Q: What does PBEsol give for the band of the O-H stretch of hydrogen-bonded OH bonded to two Hf (the higher in wavenumber of 2 such; one mode per cell) at the reacting site after the step O-H* + MoF6 → O-MoF5* + HF on hydroxylated monoclinic HfO2(-111), with 2.3 terminal OH and 2.3 bridging OH per nm² (1.3 nm² cell) (remark: not checked against measurements; other bonds also changed, which the equation doesn't show; the product may have lower forms; rough, from few k-points)?
A: The total in-plane IR intensity per cell (both components added) is 380 km/mol.

Task: estimate the PBEsol result for the band of the antisymmetric N-C stretch of CH3 bonded to N (mixed with the rock of CH3 bonded to N; one mode per cell) at the reacting site after the step SiMe3(NMe2) → SiMe3* + NMe2* on uncovered hexagonal La₂O₃(0001) (cell area 1.2 nm²) (remark: not checked against measurements; the product may have lower forms).
Answer: surface-normal component of the infrared intensity per cell 4.8 km/mol

Task: estimate the PBEsol result for the band of the rock of CH3 bonded to N (mixed with the bend of OH bonded to Si; antisymmetric N-C stretch of CH3 bonded to N; the 3rd highest in wavenumber of 3 such; one mode per cell) at the reacting site after the step O-H* + Mo(NMe2)4 → O-Mo(NMe2)3* + HNMe2 on α-cristobalite SiO2(101) with 4.9 single silanols per nm² (1.6 nm² cell) (remark: not checked against measurements; the product may have lower forms; rough, from few k-points).
Answer: total in-plane IR intensity per cell (both components added) 5.3 km/mol

Task: estimate the PBEsol result for the band of the wag of SiH2 bonded to C and Ge (mixed with the rock of CH3 bonded to Si; Si-C stretch of CH3 bonded to Si; one mode per cell) at the reacting site after the step SiH3CH3(g) → SiH2CH3* + H* (at neighbouring atoms of two dimers in one row (bare Ge and bare Ge)) on (2×1) reconstruction of clean Si(001) (cell area 2.4 nm²) (remark: not checked against measurements; the product may have lower forms; rough, from few k-points).
Answer: total in-plane IR intensity per cell (both components added) 12 km/mol

Q: What does r2SCAN+rVV10 give for the band of the bend of OH bonded to Si (mixed with the Si-O stretch of OH bonded to Si; the lower in wavenumber of 2 such; one mode per cell) at the reacting site after the step O-H* + HfCl4 → O-HfCl3* + HCl on β-Si₃N₄(0001) covered with OH (6.0 nm⁻²) and NH (6.0 nm⁻²) (cell area 1.5 nm²) (remark: not checked against measurements; the product may have lower forms)?
A: The surface-normal component of the infrared intensity per cell is 26 km/mol.

Task: estimate the PBEsol result for the band of the symmetric Mo-O stretch of O bonded to Mo and two Zr (mixed with the skeletal bend at Zr bonded to seven O; skeletal bend at Zr bonded to six O; one mode per cell) at the reacting site after the step O-H* + MoO2Cl2 → O-MoO2Cl* + HCl on hydroxylated m-ZrO₂(001) (7.5 μ-OH per nm²) (cell area 1.1 nm²) (remark: not checked against measurements; the product may have lower forms; less sure, as it couples to atoms that were held).
Answer: surface-normal component of the infrared intensity per cell 77 km/mol

Q: What does rev-vdW-DF2 give for the band of the bend of CH bonded to two C and two W (mixed with the bend of CH bonded to two C and W; the highest in wavenumber of 5 such; 2 modes per cell) at the reacting site after the step RuCp2 → Ru(C5H5)* + C5H5* on clean (110) surface of tungsten (cell area 1.1 nm²) (remark: not checked against measurements; the product may have lower forms)?
A: The surface-normal component of the infrared intensity per cell is 0.1 km/mol.

Q: What does PBEsol give for the band of the antisymmetric Mo-N stretch of NH bonded to two Mo and N (mixed with the skeletal bend at NH bonded to two Mo and N; one mode per cell) at the reacting site after the step N2H4 → NHNH2* + H* (N2H4 dissociates at a bond to H) on Mo(110)-(2×1)-O with O in threefold hollows at half-monolayer coverage (cell area 1.1 nm²) (remark: not checked against measurements; the product may have lower forms)?
A: The surface-normal component of the infrared intensity per cell is 0.0 km/mol.

Task: estimate the rev-vdW-DF2 result for the band of the bend of OH bonded to two Al and Zn (the 3rd highest in wavenumber of 3 such; 2 modes per cell) at the reacting site after the step O-SiMe3* + ZnEt2 → O-ZnEt* + SiMe3Et (earlier: SiMe3(NMe2) binds at O-H and loses NMe2 as HNMe2) on hydroxylated α-Al2O3(0001), with 15.3 bridging OH per nm² (1.4 nm² cell) (remark: not checked against measurements; the product may have lower forms).
Answer: surface-normal component of the infrared intensity per cell 67 km/mol

Task: estimate the PBEsol result for the band of the antisymmetric Ru-O stretch of O bonded to Pt and Ru (one mode per cell) at the reacting site after the step RuO4 → RuO3* + O* on clean (111) surface of platinum (cell area 1.1 nm²) (remark: not checked against measurements; the product may have lower forms).
Answer: surface-normal component of the infrared intensity per cell 0.0 km/mol

Q: What does r2SCAN+rVV10 give for the band of the up-and-down vibration of H bonded to three Ru (one mode per cell) at the reacting site after the step NMe2* → MeN=CH2* + H* (earlier: NMe2 is adsorbed alone) on bare Ru(0001) (1.0 nm² cell) (remark: not checked against measurements; the product may have lower forms)?
A: The surface-normal component of the infrared intensity per cell is 0.0 km/mol.

Task: estimate the r2SCAN+rVV10 result for the band of the Ge-S stretch of SH bonded to Ge (2 modes per cell) at the reacting site before the step S-H* + MoO2Cl2 → S-MoO2Cl* + HCl on (2×1)-reconstructed Ge(100) surface with each dimer capped by one SH and one H and all SH on the same side of the row (cell area 1.3 nm²) (remark: not checked against measurements).
Answer: surface-normal component of the infrared intensity per cell 11 km/mol

Q: What does PBEsol give for the band of the umbrella of CH3 bonded to N (mixed with the antisymmetric deformation of CH3 bonded to N; antisymmetric deformation of CH3 bonded to Si; the higher in wavenumber of 2 such; one mode per cell) at the reacting site after the step SiMe3(NMe2) → SiMe3* + NMe2* on adsorbate-free GaN(101̄0) (cell area 1.0 nm²) (remark: not checked against measurements; the product may have lower forms; rough, from few k-points)?
A: The total in-plane IR intensity per cell (both components added) is 14 km/mol.

Task: estimate the r2SCAN+rVV10 result for the band of the symmetric C-H stretch of CH3 bonded to C (the lower in wavenumber of 2 such; one mode per cell) at the reacting site after the step ZnEt2 → ZnEt* + Et* on clean (111) surface of rhodium (cell area 1.0 nm²) (remark: not checked against measurements; the product may have lower forms).
Answer: surface-normal component of the infrared intensity per cell 1.4 km/mol

Q: What does PBEsol give for the band of the skeletal bend at C bonded to three C and N (mixed with the skeletal bend at SiH2 bonded to N and O; the 3rd highest in wavenumber of 3 such; one mode per cell) at the reacting site before the step O-H* + O-SiH2(NHtBu)* → (O)2SiH2* + tBuNH2 (earlier: SiH2(NHtBu)2 binds at O-H and loses NHtBu as tBuNH2) on OH-terminated amorphous InGaZnO₄ (6.9 OH nm⁻²) (cell area 1.2 nm²) (remark: not checked against measurements; one small patch, and a learned potential made the glass)?
A: The surface-normal component of the infrared intensity per cell is 0.1 km/mol.

Q: What does PBEsol give for the band of the rock of CH3 bonded to N (the lower in wavenumber of 2 such; 3 modes per cell) at the reacting site after the step SiMe3(NMe2) → SiMe3* + NMe2* on adsorbate-free InAs(110) (cell area 1.6 nm²) (remark: not checked against measurements; the product may have lower forms; rough, from few k-points)?
A: The total in-plane IR intensity per cell (both components added) is 35 km/mol.

Task: estimate the PBEsol result for the band of the antisymmetric C-H stretch of CH3 bonded to N (the lower in wavenumber of 2 such; 5 modes per cell) at the reacting site after the step Si-H* + Hf(NEtMe)4 → Si-Hf(NEtMe)3* + HNEtMe on hydrogen-terminated Si₀.₅Ge₀.₅(100) (2×1 reconstruction, one hydrogen atom at each end of every dimer) (cell area 1.2 nm²) (remark: not checked against measurements; one random arrangement of the alloy; the product may have lower forms; rough, from few k-points).
Answer: total in-plane IR intensity per cell (both components added) 270 km/mol

Task: estimate the PBEsol result for the band of the Al-O stretch of OH bonded to Al (2 modes per cell) at the reacting site after the step O-H* + HfCl4 → O-HfCl3* + HCl on AlN(101̄0) surface with each top-layer Al capped by one OH and each top-layer N by one H (cell area 0.9 nm²) (remark: not checked against measurements; the product may have lower forms; rough, from few k-points).
Answer: total in-plane IR intensity per cell (both components added) 49 km/mol